DFT results

According to r²SCAN, scandium copper gold silicide (Sc3Cu2AuSi3) [No. 38] (remark: doubtful: it includes the strain energy of another functional's geometry) has an energy of mixing from ScCuSi and ScAuSi in the P31m structure of -6.163 meV/atom.